Formula; Case; Functional; Remark; NN distance around Sn [angstrom]
interstitial Sn impurity in hydrogenated silicon carbonitride dielectric (amorphous SiCN:H, [H] = 21 at.%); for q = +2, averaged over cells with only the lowest-energy site of each counted; r²SCAN; "this method missed its lab check; the glass is a bond-switching model; the guest binds to a flaw of the glass in some cells"; 2.09
Sn atom inserted into amorphous ZrO₂; for q = +4, averaged over cells with only the lowest-energy site of each counted; r²SCAN; "this method missed its lab check; a learned potential made the glass"; 2.01